detailed balance with unit sticking on optB88-vdW//rev-vdW-DF2 run on Ni(acac)2 adsorbed on Al-terminated NiAl(100), acac: acetylacetonate (remark: the same calculation in rev-vdW-DF2 missed its lab check on binding energies) finished: log10(k_des/s⁻¹) at 200 °C = -52.5, log10(k_des/s⁻¹) at 300 °C = -39.6, log10(k_des/s⁻¹) at 400 °C = -30.5